crystal  system  functional  remark  result
amorphous HfO2 with 6.7 OH/nm²  reaction O-H* + Hf(NO3)4 → O-Hf(NO3)3* + HNO3 at a full inhibitor layer of aniline (bound by aniline + OH* → C6H6N* + H2O; 4.2 per nm²), 1.19 nm² cell, gas at 10 Pa  transition-state theory on optB88-vdW//r2SCAN+rVV10  not checked against measurements; a surface atom is drawn up, over an unknown barrier; from a constrained structure, not a true saddle; one patch of a glass that a learned potential made; the top may be a constrained point on the way into the layer; with estimated vibrations  log10 of the site-normalised net rate (s⁻¹) at 150 °C, parallel reactions not considered -20.6; log10 of the site-normalised net rate (s⁻¹) at 250 °C, parallel reactions not considered -17.0; log10 of the site-normalised net rate (s⁻¹) at 350 °C, parallel reactions not considered -14.8
clean Rh(111) surface  reaction Ru(EtCp)2 → C14H17Ru* + H* (by C-H scission; Ru(EtCp)2 = bis(ethylcyclopentadienyl)ruthenium) at a full inhibitor layer of butanethiol (bound by BuSH → C4H9S* + ½ H2; 7.0 per nm²), less one molecule per cell,, 0.99 nm² cell, gas at 10 Pa  transition-state theory on optB88-vdW//r2SCAN+rVV10  not checked against measurements; a higher saddle may lie on the way; assumes that the H is carried off; its electronic state is in doubt; r2SCAN+rVV10's magnetism here may be an artefact; the reference layer relaxed to a lower form; with estimated vibrations  log10 of the site-normalised net rate (s⁻¹) at 150 °C, parallel reactions not considered -37.0; log10 of the site-normalised net rate (s⁻¹) at 250 °C, parallel reactions not considered -30.2; log10 of the site-normalised net rate (s⁻¹) at 350 °C, parallel reactions not considered -25.5
H-terminated Si0.5Ge0.5(100)-(2×1) (one H per dimer atom)  (tert-butyl)phosphine adsorbed, 1.22 nm² cell  r2SCAN+rVV10  one random arrangement of the alloy  change in the surface-normal dipole moment per cell on adsorption, positive if its positive end is on the vacuum side 0.24 e Å; adsorption-energy ZPE correction 0.02 eV; entropy of adsorption in the harmonic approximation at 250 °C and 1 bar -153 J/(mol K)
amorphous SiO2 with 4.1 OH/nm²  reaction Ru(tmm)(CO)3 → Ru(tmm)(CO)2* + CO (Ru(tmm)(CO)3 = tricarbonyl(trimethylenemethane)ruthenium) at a full inhibitor layer of (dimethylamino)dimethyl(3,3,3-trifluoropropyl)silane (bound by SiMe2(C2H4CF3)(NMe2) + H* → SiC5H10F3* + C2H7N; 2.1 per nm²), less one molecule per cell,, 1.45 nm² cell, gas at 10 Pa  transition-state theory on HSE06-D3(BJ)//r2SCAN+rVV10  not checked against measurements; one patch of a glass that a learned potential made; the slab has a lower form; with estimated vibrations  log k (base 10, k in s⁻¹) for the surface reaction from the adsorbed state at 250 °C -5.8
amorphous Al2O3 with 7.2 OH/nm²  reaction [C2H3O2]* + MoO2(acac)2 → acac* + [C2H3O2]MoO2(acac)* (MoO2(acac)2 = bis(acetylacetonato)dioxomolybdenum) at a full inhibitor layer of acetic acid (bound by AcOH + OH* → C2H3O2* + H2O; 5.4 per nm²), 1.11 nm² cell  r2SCAN+rVV10  not checked against measurements; a higher saddle may lie on the way; from a constrained structure, not a true saddle; one patch of a glass that a learned potential made; the reference layer relaxed to a lower form; the slab has a lower form  E_TS relative to the separated reactants 1.75 eV
clean Co(0001) surface  reaction [C6H5N]H* + CoCp(CO)2 → [C6H5N]Co(CO)2* + CpH (CoCp(CO)2 = dicarbonyl(cyclopentadienyl)cobalt) at a full inhibitor layer of aniline (bound by aniline → C6H6N* + ½ H2; 2.0 per nm²), less one molecule per cell,, 1.47 nm² cell  rev-vdW-DF2//r2SCAN+rVV10  not checked against measurements; a structure isn't fully relaxed; other bonds change too  ΔE_rxn (separated reactants → separated products) -0.79 eV
hydroxylated (0001) face of hexagonal wurtzite ZnO with OH in bridging positions at 5.6 groups per nm²  reaction O-H* + Ru(EtCp)2 → O-Ru(EtCp)* + EtCpH (Ru(EtCp)2 = bis(ethylcyclopentadienyl)ruthenium) at a full inhibitor layer of (dimethylamino)trimethylsilane (bound by SiMe3(NMe2) + H* → SiC3H9* + C2H7N; 2.8 per nm²), less one molecule per cell,, 1.44 nm² cell, gas at 10 Pa  transition-state theory on r2SCAN+rVV10  not checked against measurements; an unconfirmed saddle; the polar slab has an unscreened field; with estimated vibrations  Arrhenius E_a of the reaction from the adsorbed state at 250 °C 2.30 eV; lg(A/s⁻¹) for the forward reaction of the adsorbed reactant, T = 250 °C 12.9; log k (base 10, k in s⁻¹) for the surface reaction from the adsorbed state at 250 °C -9.2; log10 of the rate constant of the reverse reaction in s⁻¹ at 250 °C 10.1; log10 of the reactive sticking coefficient at 250 °C -18.5
clean TiN(100) surface  reaction RuO4 → RuO3* + O* at a full inhibitor layer of benzaldehyde (bound by benzaldehyde → benzaldehyde*; 2.2 per nm²), less one molecule per cell,, 1.78 nm² cell, gas at 10 Pa  transition-state theory on optB88-vdW//r2SCAN+rVV10  not checked against measurements; from a constrained structure, not a true saddle; its electronic state is in doubt; with estimated vibrations  log10 of the reactive sticking coefficient at 250 °C 0.0
AlN(0001), with NH2 on three in four of the top Al atoms and NH3 on the rest, carrying the product of Mo(C6H6)2 → Mo(C6H6)* + C6H6  reaction Mo(C6H6)* + H2 → Mo(H2)* + C6H6 (with the co-reactant's H-H bond parted), 1.00 nm² cell  optB88-vdW//r2SCAN+rVV10  not checked against measurements; its electronic state is in doubt; the polar slab has an unscreened field; the precursor's own reaction is doubtful  ΔE_rxn (separated reactants → separated products) 1.97 eV
clean W(110) surface  Mo(CO)6 adsorbed on a full inhibitor layer of (dimethylamino)dimethyl(octyl)silane (bound by SiMe2(nOct)(NMe2) → SiC11H26N* + CH3*; 1.3 per nm²), less one molecule per cell,, 1.48 nm² cell  transition-state theory on optB88-vdW//r2SCAN+rVV10  not checked against measurements; with estimated vibrations  log10(k_des/s⁻¹) for molecular desorption at 150 °C 10.6; log10(k_des/s⁻¹) for molecular desorption at 250 °C 12.4
bare Mo(110)  reaction [C6H5N]H* + Ta(NtBu)(NMe2)3 → [C6H5N]Ta(NtBu)(NMe2)2* + HNMe2 (Ta(NtBu)(NMe2)3 = (tert-butylimido)tris(dimethylamido)tantalum) at a full inhibitor layer of aniline (bound by aniline → C6H6N* + ½ H2; 2.6 per nm²), 1.54 nm² cell  rev-vdW-DF2//r2SCAN+rVV10  not checked against measurements  E_TS relative to the separated reactants 0.80 eV; reaction barrier from the adsorbed state 1.60 eV; reaction energy with the products still adsorbed, referenced to the separated reactants -0.05 eV; ΔE_rxn (separated reactants → separated products) -0.19 eV
clean Cu(111) surface  reaction Ru(EtCp)2 → C14H17Ru* + H* (by C-H scission; Ru(EtCp)2 = bis(ethylcyclopentadienyl)ruthenium) at a full inhibitor layer of (dimethylamino)dimethyl(octyl)silane (bound by SiMe2(nOct)(NMe2) → SiC12H28N* + ½ H2; 1.3 per nm²), less one molecule per cell,, 1.48 nm² cell  r2SCAN+rVV10  -  d(C–H) of the reacting pair at the TS 1.51 angstrom; d(H–Cu) of the reacting pair at the TS 1.54 angstrom; d(C–Cu) of the reacting pair at the TS 2.12 angstrom
amorphous Si3N4 with 4.3×10¹⁴ cm⁻² NH2 and 4.3×10¹⁴ cm⁻² NH  reaction N-H* + HfCl4 → N-HfCl3* + HCl at a full inhibitor layer of (3-aminopropyl)triethoxysilane (bound by APTES → SiC9H22NO3* + H*; 1.7 per nm²), 1.16 nm² cell, gas at 10 Pa  transition-state theory on ωB97M-V//r2SCAN+rVV10  not checked against measurements; its edge-sharing tetrahedra may be unusually reactive; one patch of a glass that a learned potential made; the reference layer relaxed to a lower form; the slab has a lower form; with estimated vibrations  Arrhenius E_a of the reaction from the adsorbed state at 250 °C 1.42 eV; log k (base 10, k in s⁻¹) for the surface reaction from the adsorbed state at 250 °C -0.5; log10 of the reactive sticking coefficient at 250 °C -0.2
(2×1)-reconstructed Si0.5Ge0.5(100) with every dimer atom capped by one H, versus a-SiO2 bearing 4.1 OH nm⁻²  initial uptake of tetrakis(ethylmethylamido)hafnium with no inhibitor, precursor at 10 Pa  transition-state theory on rev-vdW-DF2//r2SCAN+rVV10 (no better than guessing on published processes)  this method missed its lab check on sticking probabilities; first steps on ideal surfaces, not a film's selectivity; one patch of a glass that a learned potential made; the slab has a lower form; this approach missed its lab check on selectivity; uptake on SiO2 may be too high  decimal logarithm of the uptake-rate ratio H:SiGe to SiO2 at 150 °C -1.5; decimal logarithm of the uptake-rate ratio H:SiGe to SiO2 at 250 °C -2.5; decimal logarithm of the uptake-rate ratio H:SiGe to SiO2 at 350 °C -3.1
amorphous MoO3, OH coverage 4.1 nm⁻² (native MoOx model)  tricarbonyl(trimethylenemethane)ruthenium adsorbed on a full inhibitor layer of aniline (bound by aniline + OH* → C6H6N* + H2O; 2.7 per nm²), 1.46 nm² cell  rev-vdW-DF2//r2SCAN+rVV10  not checked against measurements; one patch of a glass that a learned potential made  non-dissociative adsorption energy (negative if bound) -0.69 eV
amorphous InGaZnO4 with 6.9 OH/nm²  reaction O-H* + Hf(NEtMe)4 → O-Hf(NEtMe)3* + HNEtMe (Hf(NEtMe)4 = tetrakis(ethylmethylamido)hafnium), 2.33 nm² cell  optB88-vdW//r2SCAN+rVV10  r2SCAN+rVV10 missed its lab check on barriers; includes a rearrangement of the surface; one patch of a glass that a learned potential made; other bonds change too; the adsorbed molecule has a nearly broken bond; the slab has a lower form  reaction barrier from the adsorbed state 0.08 eV
bare TaN(100) (cubic, distorted)  reaction Ru(chd)(CO)3 → Ru(chd)(CO)2* + CO* (Ru(chd)(CO)3 = tricarbonyl(1,3-cyclohexadiene)ruthenium), 1.54 nm² cell  RPBE//r2SCAN+rVV10  r2SCAN+rVV10 missed its lab check on barriers; a structure isn't fully relaxed; its electronic state is in doubt; the ideal slab's distortion is peculiar to this cell; the saddle may be that of another motion  reaction barrier from the adsorbed state 0.39 eV; E_TS relative to the separated reactants -0.02 eV
clean Pt(111) surface  reaction Hf(NMe2)4 → C8H23HfN4* + H* (by C-H scission; Hf(NMe2)4 = tetrakis(dimethylamido)hafnium) at a full inhibitor layer of butylphosphonic acid (bound by BuPO3H2 → PC4H10O3* + ½ H2; 4.8 per nm²), 1.67 nm² cell, gas at 10 Pa  transition-state theory on optB88-vdW//r2SCAN+rVV10  not checked against measurements; from a constrained structure, not a true saddle; its electronic state is in doubt; other bonds change too; the final products' energy is unknown; with estimated vibrations  log10 of the site-normalised net rate (s⁻¹) at 150 °C, parallel reactions not considered -67.7; log10 of the site-normalised net rate (s⁻¹) at 250 °C, parallel reactions not considered -55.9; log10 of the site-normalised net rate (s⁻¹) at 350 °C, parallel reactions not considered -47.9
Si(100)-(2×1), with one H on each dimer atom  reaction Si-H* + Mo(NtBu)2(NMe2)2 → Si-Mo(NtBu)2(NMe2)* + HNMe2 (Mo(NtBu)2(NMe2)2 = bis(tert-butylimido)bis(dimethylamido)molybdenum), 2.36 nm² cell  optB88-vdW//r2SCAN+rVV10  not checked against measurements  ΔE_rxn (separated reactants → separated products) -0.58 eV
clean Ru(0001) surface  reaction [C9H21NO3Si]H* + Ru(EtCp)2 → [C9H21NO3Si]Ru(EtCp)* + EtCpH (Ru(EtCp)2 = bis(ethylcyclopentadienyl)ruthenium) at a full inhibitor layer of (3-aminopropyl)triethoxysilane (bound by APTES → SiC9H22NO3* + ½ H2; 1.3 per nm²), 1.57 nm² cell, gas at 10 Pa  transition-state theory on rev-vdW-DF2//r2SCAN+rVV10  not checked against measurements; from a constrained structure, not a true saddle; the final products' energy is unknown; with estimated vibrations  log10 of the site-normalised net rate (s⁻¹) at 150 °C, parallel reactions not considered -21.5; log10 of the site-normalised net rate (s⁻¹) at 250 °C, parallel reactions not considered -17.7; log10 of the site-normalised net rate (s⁻¹) at 350 °C, parallel reactions not considered -15.1
clean TiC(100) surface  reaction Ru(EtCp)2 → C14H17Ru* + H* (by C-H scission; Ru(EtCp)2 = bis(ethylcyclopentadienyl)ruthenium), 1.21 nm² cell  RPBE//r2SCAN+rVV10  not checked against measurements  reaction energy with the products still adsorbed, referenced to the separated reactants 1.93 eV
native-oxide-model Ru(0001) (disordered RuO2 layer, 3.8 OH per nm²) paired against amorphous SiO2 with an OH coverage of 4.1 nm⁻²  initial uptake of dichlorobis(cyclopentadienyl)hafnium with no inhibitor, precursor at 10 Pa  transition-state theory on r2SCAN+rVV10 (no better than guessing on published processes)  this method missed its lab check on sticking probabilities; first steps on ideal surfaces, not a film's selectivity; one patch of a glass that a learned potential made; the reference surface relaxed to a lower form; the slab has a lower form; this approach missed its lab check on selectivity; uptake on SiO2 may be too low  base-10 logarithm of the oxidized-Ru-to-SiO2 uptake rate ratio at 250 °C 3.0; base-10 logarithm of the oxidized-Ru-to-SiO2 uptake rate ratio at 350 °C 3.6
hydroxylated rutile SnO2(110) surface, terminal OH density 4.7 nm⁻² and bridging OH density 4.7 nm⁻²  reaction O-H* + HfCl4 → O-HfCl3* + HCl at a full inhibitor layer of (dimethylamino)trimethylsilane (bound by SiMe3(NMe2) + H* → SiC3H9* + C2H7N; 2.3 per nm²), 1.29 nm² cell, gas at 10 Pa  transition-state theory on r2SCAN+rVV10  not checked against measurements; from a constrained structure, not a true saddle; sensitive to the slab's thickness; with estimated vibrations  lg(A/s⁻¹) for the forward reaction of the adsorbed reactant, T = 250 °C 11.6; log k (base 10, k in s⁻¹) for the surface reaction from the adsorbed state at 250 °C -2.8
4H-SiC(0001), with one OH on each top Si atom  reaction O-H* + HfCp(NMe2)3 → O-Hf(NMe2)3* + CpH (HfCp(NMe2)3 = (cyclopentadienyl)tris(dimethylamido)hafnium), 0.98 nm² cell  r2SCAN+rVV10  this method missed its lab check on barriers; on the hexagonally stacked one of this polytype's two terraces; the saddle may be that of another motion  reaction barrier from the adsorbed state 1.96 eV; E_TS relative to the separated reactants 1.19 eV